Calculations on neutral antisite Te on the Se sublattice in hexagonal SeTeW (P6₃mc, No. 186) (24-atom cell) with LAK yield a calculated largest spacing between adjacent energy levels near the Fermi level of 0.995 eV and a calculated ε(lowest unoccupied) − ε(highest occupied) of 0.995 eV. Calculations on SbBr3 (R-3) with HSE06@PBE yield a calculated largest spacing between adjacent energy levels near the Fermi level of 3.483 eV and a calculated ε(lowest unoccupied) − ε(highest occupied) of 3.483 eV.